First-principles data

Q: What does rev-vdW-DF2//r2SCAN+rVV10 give for the etch step (*O)2SiF2 + HF(g) + HF(g) → (*O)SiF3 + *OH + HF(g) (HF breaking the Si-O back bond, with a second HF as the proton's relay) on α-quartz SiO2(0001) surface with 9.7 F atoms/nm² (simulation cell of 1.44 nm²) (remark: not checked against measurements)?
A: The co-adsorption energy of the two reactant molecules (negative if bound) is -0.50 eV, the E(separated products) − E(separated reactants) is 0.00 eV, the overall reaction energy at the best site identified (reactants and products both separated) is -0.32 eV and the adsorbed product complex energy with respect to the isolated reactants is -0.26 eV.

Task: estimate the HSE06 on r2SCAN geometries result for an O atom (bonded to 1 Ga and 2 Zn; 2.89 Å from the defect) at an O vacancy (charge 0; the missing O was bonded to 1 In and 3 Zn; nearest metals Zn at 1.6 Å, Zn at 1.8 Å, In at 1.9 Å, Zn at 2.5 Å and Ga at 3.3 Å) in non-crystalline InGaZnO4 (remark: such values missed their lab check; a learned potential made the glass).
Answer: NQCC C_Q for ¹⁷O 5.63 MHz

Task: estimate the B3LYP-D4/C-PCM with no outer waters result for [AsCl4]- in aqueous media (distorted seesaw, singlet).
Answer: length of the shortest As–Cl bond 2.253 Å and longest As–Cl bond length 2.516 Å

Q: What does transition-state theory on r2SCAN+rVV10 give for the reaction Si(nPr)(OMe)3 → Si(nPr)(OMe)2* + OMe* (with further changes of bonds; Si(nPr)(OMe)3 = trimethoxy(propyl)silane) on a-HfO2 (6.7 OH/nm²) (in-plane cell area 1.19 nm², pressure of the gas 10 Pa) (remark: this method missed its lab check on sticking probabilities; a lower path may exist; one patch of a glass that a learned potential made; other bonds change too; the product can fall back, so it assumes a further step that takes 1 s; with estimated vibrations)?
A: The base-10 logarithm of the per-site net rate in s⁻¹ at 150 °C, assuming no competing reactions is 0.9, the base-10 logarithm of the per-site net rate in s⁻¹ at 250 °C, assuming no competing reactions is -0.6, the base-10 logarithm of the per-site net rate in s⁻¹ at 350 °C, assuming no competing reactions is -3.5 and the base-10 logarithm of the per-site net rate in s⁻¹ at 450 °C, assuming no competing reactions is -5.7.

Task: estimate the r2SCAN on r2SCAN+rVV10 geometries result for the reaction Al-O + HF → Al-F + H-O of one molecule with one Al-O bond in glassy Al2SiO5 (at a typical 1.75 Å bond making Al–O–Al angles of 93° and 146°, target Al bonded to 4 O, leaving O to 3 Al) (remark: barely checked against measurements; a learned potential made the glass; other bonds change too; probably about 0.2 eV too low, to judge by coupled cluster on molecules; the search is unsure in glasses with a metal; a higher saddle may lie on the way).
Answer: relative TS energy ΔETS (w.r.t. the gas-phase reactant and guest-free glass) 0.89 eV and ΔE‡ relative to the molecule's lowest minimum beside the bond 1.37 eV

Task: estimate the LAK on r2SCAN geometries result for a Zn atom (bonded to 4 O; 3.92 Å from the defect) at interstitial H (charge -1; as a hydroxyl; nearest metals Zn at 2.4 Å, Zn at 2.4 Å, Ga at 2.5 Å, Zn at 2.6 Å and Ga at 2.8 Å) in non-crystalline In–Ga–Zn oxide with [In]:[Ga]:[Zn] = 4:2:3 (remark: such values missed their lab check; a learned potential made the glass; it may ionize in a larger cell; metals trap two of the electrons, and in HSE06 such forms are almost never as stable as charge +1).
Answer: zinc-67 quadrupolar coupling C_Q 20.3 MHz

Task: estimate the rev-vdW-DF2 result for NiCp adsorbed on Al/Ni-terminated NiAl(110) precovered with 3.2 I per nm² (in-plane cell area 0.94 nm²).
Answer: shortest bond between an Ni atom of the adsorbate and an Ni atom of the surface 2.41 Å, shortest interfacial Ni–Al bond, adsorbate Ni to surface Al 2.48 Å, Ni-C bond length of the adsorbed species 2.11 Å and carbon–carbon bond length in the adsorbate 1.43 Å

Task: estimate the HSE06 on r2SCAN+rVV10 geometries result for polar orthorhombic Hf0.5Zr0.5O2 (space group 29) with a cation-site Ce fraction of 6.25% ((111) thin film, in-plane biaxial strain +2%, one Hf15Zr15Ce2O64 quasirandom supercell, homogeneous ferroelectric switching along the polar/spacer layer-exchange path) (remark: not checked against measurements; may be too low, as this method's own top may lie elsewhere; another path to the same state is lower).
Answer: energy barrier for polarization reversal 24.5 meV per formula unit

Q: What does harmonic transition-state theory on rev-vdW-DF2 give for the surface reaction SiH4_ads + Br_ads → SiH3_ads + HBr_ads on Si-terminated C54-TiSi2(111) (remark: this method missed its lab check on barriers; a pose with a barely broken bond is lower)?
A: The log₁₀(k1/s⁻¹), forward step, per site with θ = 1 for each adsorbed reactant, T = 200 °C is 1.6, the log₁₀(k1/s⁻¹), forward step, per site with θ = 1 for each adsorbed reactant, T = 300 °C is 3.1 and the log₁₀(k1/s⁻¹), forward step, per site with θ = 1 for each adsorbed reactant, T = 400 °C is 4.2.

Q: What does PBEsol ΔSCF on r2SCAN+rVV10 geometries give for a surface N atom (bonded to 3 Si; 0.4 Å below the surface's top heavy atom; one of 12 alike) of bare (10-10) face of beta-Si3N4 (remark: its lab check passed, but had no case like this)?
A: The N 1s XPS binding energy on the vacuum scale with single-line experimental calibration is 404.07 eV and the ΔBE(N 1s) vs. the substrate peak is 0.41 eV.

Q: What does PBEsol on rescaled r2SCAN geometries give for a free-standing 1.03 nm diameter [100] nanowire of Al in Fm-3m (21 atoms per repeat)?
A: The density of states at the Fermi level is 0.762 states/(eV atom).

Q: What does DFT (r2SCAN) give for a Ga atom (bonded to 6 O at 1.91 to 2.33 Å) in non-crystalline In–Ga–Zn oxide with [In]:[Ga]:[Zn] = 1:4:1 (no defects, quench #1) (remark: such values missed their lab check; a learned potential made the glass)?
A: The ⁷¹Ga quadrupole coupling C_Q (eQV_zz/h) is -13.5 MHz and the electric field gradient asymmetry parameter is 0.85.

Q: What does RPBE give for sigma-5 (310)[001] symmetric tilt grain boundary in fcc Ag with Ga impurity (one impurity atom per 1.07 nm²) (remark: the same calculation in r2SCAN missed its lab check)?
A: The ΔE_seg for the most stable segregation site, bulk Ag substitutional reference (negative = attractive) is -0.22 eV.

Task: estimate the r2SCAN+rVV10 result for an orthorhombic (Pca2_1) Hf0.5Zr0.5O2(001) ferroelectric capacitor with Mo-terminated MoN(0001) electrodes at zero bias (8 cation layers thick, ordered alloy, NiAs-type MoN strained to match the film, abrupt interfaces, single domain, polarization relative to cubic fluorite) (remark: this method missed its lab check; the electrode is strained by up to 8.1%; includes any change in the interface's bonding).
Answer: switching-induced shift of the electron injection barrier (P away from minus toward the electrode) -0.75 eV, thick-film-scaled change in the interfacial barrier EC − EF on ferroelectric switching (P away from minus toward the electrode) -0.63 eV and effective screening length λ_eff -0.051 Å

Q: What does harmonic transition-state theory on RPBE//rev-vdW-DF2 give for the reaction CH3CH2CH2* → CH3CHCH2* + H* on Ni-terminated δ-Ni2Si(100) (axes b < a < c)?
A: The log10(kf/s⁻¹) at 200 °C is 11.6, the log10(kf/s⁻¹) at 300 °C is 11.9, the log10(kf/s⁻¹) at 400 °C is 12.1 and the log10 of the backward rate constant in site⁻¹ s⁻¹ at 300 °C and unit coverages is 8.9.

Task: estimate the RPBE-D3//r2SCAN+rVV10 result for H2O2 adsorbed on Si(100)-(2×1), with one NH2 and one H on each dimer, and every NH2 on the same side of the row (coverage 0.85 per nm², reacted: split into OH2 (unbound) and O (on Si), 1 O-O and 1 O-H bonds opened and 1 O-H bond formed) (remark: not checked against measurements; other products may be lower).
Answer: reactive adsorption energy from the gas (negative if exothermic) -5.44 eV